Computed values

compound  space group  functional  C_abs/V of a small sphere in water (400–700 nm) [μm²/μm³]  C_abs/V of a small sphere in water (700–1350 nm) [μm²/μm³]
La2Au4GaAl3  P-4m2  DFT (r2SCAN)  23  5.8
Sc2ZrRh5B2 (scandium zirconium rhodium boride)  P4/mbm, no. 127  DFT (r2SCAN)  13  5.5
As1 N2 Ti3  P6_3/mmc, no. 194  DFT (r2SCAN)  21  3.3
CuAuIn2Se4 (copper gold indium selenide)  I-42m, no. 121  r2SCAN+rVV10  8.8  3.6
intermetallic YPt9Al2  P4/mmm, no. 123  DFT (r2SCAN)  9.8  4.7
Ca3ScZr2As6  C2/m  DFT (r2SCAN)  18  6.0
La2RhGe6 (lanthanum rhodium germanide)  P-3m1, no. 164  DFT (r2SCAN)  11  3.5
LaAg3Ti4O12  Im-3  DFT (r2SCAN)  9.0  1.4
Sr4GaP4 (strontium gallium phosphide)  P4_2/nmc, no. 137  r2SCAN+rVV10  7.1  7.1
intermetallic ZrTa5Ru6  P2/m, no. 10  DFT (r2SCAN)  8.7  4.1
Ag2CuSiTe4  I-4  r2SCAN+rVV10  6.8  12
intermetallic La2Pd4CuSn3  P-4m2, no. 115  DFT (r2SCAN)  25  7.8
intermetallic Y5Ag4Zn  P4/mmm, no. 123  DFT (r2SCAN)  30  8.1
intermetallic ZrRu2  Fd-3m, no. 227  DFT (r2SCAN)  9.1  2.2
antiperovskite Sc3AlC  -  DFT (r2SCAN)  10  5.1
intermetallic Ag4Au4In  I4/mmm, no. 139  DFT (r2SCAN)  30  1.2
intermetallic SrAu9Zn3  C2/m, no. 12  DFT (r2SCAN)  25  3.0
intermetallic Ba3AgTl2  Cmmm, no. 65  DFT (r2SCAN)  31  6.3
Y2Ru12Si7 (yttrium ruthenium silicide)  P-6, no. 174  DFT (r2SCAN)  14  4.9
Ta5Ga3  I4/mcm  DFT (r2SCAN)  13  5.4
RhSnS3  P21/m  r2SCAN+rVV10  13  3.0
intermetallic Y4MgZn5  P4/mmm, no. 123  DFT (r2SCAN)  18  5.4
Sc2Ga2Te (scandium gallium telluride)  R-3m, no. 166  DFT (r2SCAN)  14  5.0
intermetallic La2Am  R-3m, no. 166  DFT (r2SCAN)  16  4.1
SrAgGa2Si (strontium silver gallium silicide)  Imm2, no. 44  DFT (r2SCAN)  11  7.2
americium (Am)  Fm-3m, no. 225  DFT (r2SCAN)  17  5.2
Hf3IrC (hafnium iridium carbide)  Cmcm, no. 63  DFT (r2SCAN)  16  5.0
intermetallic Hf3Zn3Al  Imm2, no. 44  DFT (r2SCAN)  17  6.7
Ca2PtZn7  P-4m2  DFT (r2SCAN)  27  2.3
intermetallic CoPd4Pt4  I4/mmm, no. 139  DFT (r2SCAN)  13  2.9
intermetallic Y3ZrAl8  R3m, no. 160  DFT (r2SCAN)  12  3.6
intermetallic Ba2Pd6GaSn  C2/m, no. 12  DFT (r2SCAN)  19  6.7